| crystal | space group | system | functional | calculated smallest direct gap [eV] |
|---|---|---|---|---|
| ordered Hf$_{0.25}$Zr$_{0.75}$F$_2$ | R3m | - | DD-PBE0 | 2.647 |
| ordered In$_{0.5}$Ga$_{0.25}$Al$_{0.25}$P | P3m1 | 2 GPa | DD-r2SCANH | 1.796 |
| calcite-type ZnCO$_3$ | - | (11$\bar{2}$0) biaxial strain, ε = -1% | HSE06 | 6.835 |
| pyrite-type GeN$_2$ | Pa$\bar{3}$ | - | AM05 | 3.017 |